Computed values

Mn4AlC2As in No. 187; r2SCAN meta-GGA (remark: doubtful); formation energy: -0.14 eV/atom
NbW3Co2Ni2Ge4 in Pm; rMS-RPBEl (remark: doubtful: it includes the strain energy of another functional's geometry); formation energy: -0.17 eV/atom